Simulation summary

the gas-phase reaction e + WO₂(OH)₂ → WO(OH)₂ + O⁺ + 2e was studied in ωB97M-V//ωB97X-D3(BJ) (remark: not checked against measurements), where its thermodynamic threshold (T = 0 K) equals 20.61 eV.

dissociative electron attachment to gas-phase InO₂ yielding InO⁻ + O was studied in CCSD(T)//ωB97X-D3(BJ) (remark: not checked against measurements), where its thermodynamic threshold (T = 0 K) equals 0.03 eV.

Within ωB97M-V//ωB97X-D3(BJ), the gas-phase ion-pair formation e⁻ + Si(NH2)(NMe2) → Si(NH2)⁺ + NMe2⁻ + e⁻ (remark: not checked against measurements) is found to have a thermodynamic threshold (T = 0 K) of 9.94 eV.

the gas-phase dissociative ionization e⁻ + InMe2(NSi2H6) → InMe2 + NSi2H6⁺ (rearranged) + 2 e⁻ was studied in CCSD(T)//ωB97X-D3(BJ) (remark: not checked against measurements), where its thermodynamic threshold (T = 0 K) equals 9.58 eV.

Within PBE0-D3(BJ)//ωB97X-D3(BJ), gas-phase negative ion formation via e⁻ + ZnH(SH) → Zn(SH) + H⁻ (remark: not checked against measurements) is found to have a thermodynamic threshold (T = 0 K) of 2.60 eV.

Within PBE0-D3(BJ)//ωB97X-D3(BJ), the O⁻ + ScF⁺ ion-pair channel of gas-phase ScOF under electron impact (remark: not checked against measurements) is found to have a thermodynamic threshold (T = 0 K) of 11.69 eV.

Within PBE0-D3(BJ)//ωB97X-D3(BJ), the gas-phase reaction e + Ge(O)H → GeH + O⁺ + 2e (remark: not checked against measurements) is found to have a thermodynamic threshold (T = 0 K) of 18.30 eV.

the gas-phase dissociative electron attachment e⁻ + n-C5H12 → nBu + CH3⁻ (parent molecule: pentane) was studied in r2SCAN-D4//ωB97X-D3(BJ) (remark: not checked against measurements), where its thermodynamic threshold (T = 0 K) equals 3.52 eV.

the gas-phase dissociative electron attachment e⁻ + ZnH(SiH3) → Zn(SiH3) + H⁻ was studied in r2SCAN-D4//ωB97X-D3(BJ) (remark: not checked against measurements), where its thermodynamic threshold (T = 0 K) equals 2.48 eV.

electron-impact polar dissociation of Mn(OH) gas to OH⁻ + Mn⁺ was studied in ωB97M-V//ωB97X-D3(BJ) (remark: not checked against measurements), where its thermodynamic threshold (T = 0 K) equals 8.96 eV.

Within CCSD(T)//ωB97X-D3(BJ), electron-impact ion-pair formation from gas-phase WO(OH)₂ yielding WO(OH)⁺ and OH⁻ (remark: not checked against measurements) is found to have a thermodynamic threshold (T = 0 K) of 11.63 eV.

Within PBE0-D3(BJ)//ωB97X-D3(BJ), the gas-phase dissociative electron attachment e⁻ + AlH(OMe)2 → AlH(OMe) + OCH3⁻ (remark: not checked against measurements) is found to have a thermodynamic threshold (T = 0 K) of 3.24 eV.